DFT results

Ni₆GaSi [P4/mmm]
functional: r2SCAN meta-GGA
mass density: 8.71 g/cc
energy relative to the most stable decomposition products: -2 meV per atom
cohesion energy: 4.77 eV per atom
DOS at the Fermi level: 0.62 per eV per atom

Co4NbTe4 [I4/m]
functional: r²SCAN, with faces that a learned potential relaxed and DFT didn't
nanoparticle formation energy ΔEf at a size of 5 nm, using slab models relaxed only with a machine-learned interatomic potential: -0.058 eV per atom

Y₆Al₄Zr₆N₉ [P3̄m1]
functional: r2SCAN meta-GGA
modulus of elasticity in shear: 115 GPa
modulus of elasticity: 280 GPa

Ac₂CdO₄ [Pbca]
functional: r2SCAN meta-GGA
mass density: 8.53 g/cc
energy relative to the most stable decomposition products: 71 meV per atom
cohesion energy: 5.63 eV per atom

copper(I) oxide (Cu₂O) [Cmme]
functional: r²SCAN+U+rVV10
net magnetization: 0.00 Bohr magnetons per atom

Li8Ti12B32Cl [R-3m]
functional: r2SCAN meta-GGA
modulus of elasticity in shear: 74 GPa
modulus of elasticity: 179 GPa

Co2C [Pnnm]
functional: r2SCAN meta-GGA
bulk elastic modulus: 246 GPa

Tb₅Ag₂Sb [Fmmm]
functional: r²SCAN+rVV10
remark: 4f moments left out; the magnetic order is undecided
net magnetization: 0.17 Bohr magnetons per atom

manganese disilicide (MnSi₂) [Cmce], (1 0 0)-oriented surface
functional: r2SCAN meta-GGA
surface energy σ: 1.77 J m⁻²

Ca2MgMoO6 [R3]
functional: r2SCAN meta-GGA
formation energy from the elements: -2.87 eV per atom

Ca₁₂CuMg₅Ir₆O₃₆ [P1̄]
functional: r2SCAN meta-GGA
remark: the magnetic order is undecided
maximum on-site magnetic moment: 1.13 μ_B
net magnetization: 0.09 T

rhenium diboride (ReB₂) [R3̄m], (101̄1)-oriented surface
functional: r2SCAN meta-GGA
work function φ: 5.17 eV